HSE06+D3 predicts that CSe$_2$ (P4$_2$/mnm) (under an applied pressure of 4 GPa) has a calculated E$_g$ of 1.98 eV.

PBEsol+DMFT predicts that C14 Laves phase Co$_2$Ta (+1.5% uniaxial deformation along [11$\bar{2}$0]) has a calculated E$_g$ of 0.00 eV.

DFT-HSE06 predicts that GaO$_4$Os (P2$_1$/c) has a calculated E$_g$ of 0.00 eV.

BEEF-vdW gives Pb3CdBi (P21/m) (on the lattice of In3CdBi) a calculated E$_g$ of 0.00 eV.